- 4H-SiC in P63mc, W on Si's site, 4H polytype, quasi-cubic (k) Si site, charge +2, no free-carrier scattering, averaged over directions: HSE06 (partly with r2SCAN force constants) + T-matrix and Boltzmann transport (remark: the same calculation in r2SCAN missed its lab check on dopants that give free carriers; the defect's scattering is probably a little low; rough, as it's largely extrapolated to long waves; from a small supercell, whose images affect the defect strongly) lattice thermal conductivity at 300 K (1e21 defects/cm³) 37.9 W/(m K)
- GaInO4Zn in R3m, No. 160, iron-for-indium substitution, ordered model, neutral, 5 unpaired electrons, 1e20 defects/cm³: r2SCAN + T-matrix and Boltzmann transport (remark: this method missed its lab check; leaves out scattering by the defect's spin or reorientation; the real, disordered material conducts heat much less well) lattice thermal conductivity at 300 K (perpendicular to c) 25.8 W/(m K), lattice thermal conductivity at 300 K (along c) 18.9 W/(m K)
- rock-salt MgO, carbon-for-oxygen substitution, charge -2, no free-carrier scattering, 1e20 defects/cm³: r2SCAN + T-matrix and Boltzmann transport (remark: this method missed its lab check on dopants that give free carriers) lattice thermal conductivity at 300 K (with only the defect's mass change) 53.5 W/(m K)
- wurtzite AlN in P6_3mc, No. 186, tungsten-for-aluminum substitution, charge +1, 2 unpaired electrons, no free-carrier scattering, 1e20 defects/cm³: PBEsol (partly with r2SCAN force constants) + T-matrix and Boltzmann transport (remark: the same calculation in r2SCAN missed its lab check on dopants that give free carriers; the defect's scattering is probably a little low; leaves out scattering by the defect's spin or reorientation) lattice thermal conductivity at 300 K (perpendicular to c) 95.6 W/(m K), lattice thermal conductivity at 300 K (along c) 100 W/(m K)
- C in Fd-3m, Be on C's site, charge -2, no free-carrier scattering, 1e20 defects/cm³: PBEsol (partly with r2SCAN force constants) + T-matrix and Boltzmann transport (remark: the same calculation in r2SCAN missed its lab check on dopants that give free carriers; from a small supercell, whose images affect the defect strongly) lattice thermal conductivity at 300 K (with only the defect's mass change) 2160 W/(m K), lattice thermal conductivity at 300 K (with only the defect's force-constant change) 1260 W/(m K)
- beta-Ga2O3, hydrogen-for-oxygen substitution, threefold (two tetrahedral Ga neighbors) O site, charge +1, no free-carrier scattering, averaged over directions: r2SCAN + T-matrix and Boltzmann transport (remark: this method missed its lab check on dopants that give free carriers; the defect's scattering is probably a little low) lattice thermal conductivity at 300 K (1e17 defects/cm³) 18.7 W/(m K), lattice thermal conductivity at 300 K (1e18 defects/cm³) 18.7 W/(m K), lattice thermal conductivity at 300 K (1e19 defects/cm³) 18.5 W/(m K), lattice thermal conductivity at 300 K (1e20 defects/cm³) 16.9 W/(m K), lattice thermal conductivity at 300 K (1e21 defects/cm³) 11.8 W/(m K)
- corundum (Al2O3), iron-for-aluminum substitution, charge +2, 3 unpaired electrons, no free-carrier scattering, 1e20 defects/cm³, averaged over directions: PBEsol (partly with r2SCAN force constants) + T-matrix and Boltzmann transport (remark: the same calculation in r2SCAN missed its lab check on dopants that give free carriers; the defect's scattering is probably a little low; leaves out scattering by the defect's spin or reorientation) lattice thermal conductivity at 300 K (free paths limited by boundaries to 20 nm) 11.0 W/(m K), lattice thermal conductivity at 300 K (free paths limited by boundaries to 100 nm) 17.7 W/(m K), lattice thermal conductivity at 300 K (free paths limited by boundaries to 1000 nm) 26.2 W/(m K)
- zinc-blende AsIn in F-43m, No. 216, V_In, charge -3, no free-carrier scattering, 1e20 defects/cm³: r2SCAN + T-matrix and Boltzmann transport (remark: this method missed its lab check on dopants that give free carriers; the defect's scattering is probably a little low; the host's gap nearly or wholly closes in this functional; a lower structure may have been missed; this charge state may not be the stable one) lattice thermal conductivity at 300 K (free paths limited by boundaries to 20 nm) 2.09 W/(m K), lattice thermal conductivity at 300 K (free paths limited by boundaries to 100 nm) 3.41 W/(m K), lattice thermal conductivity at 300 K (free paths limited by boundaries to 1000 nm) 5.54 W/(m K)
- bixbyite In2O3, platinum-for-indium substitution, S6-symmetric In site, charge +1, no free-carrier scattering, 1e20 defects/cm³: PBEsol (partly with r2SCAN force constants) + T-matrix and Boltzmann transport (remark: the same calculation in r2SCAN missed its lab check on dopants that give free carriers) lattice thermal conductivity at 300 K (with only the defect's mass change) 11.8 W/(m K)
- zinc-blende AlAs, V_As, charge +1, no free-carrier scattering, 1e20 defects/cm³: PBEsol (partly with r2SCAN force constants) + T-matrix and Boltzmann transport (remark: the same calculation in r2SCAN missed its lab check on dopants that give free carriers; the defect's scattering is probably a little low; a lower structure may have been missed; this charge state may not be the stable one; rough, as an atom is too loosely held to be harmonic) lattice thermal conductivity at 300 K (free paths limited by boundaries to 20 nm) 5.41 W/(m K), lattice thermal conductivity at 300 K (free paths limited by boundaries to 100 nm) 8.97 W/(m K), lattice thermal conductivity at 300 K (free paths limited by boundaries to 1000 nm) 11.8 W/(m K)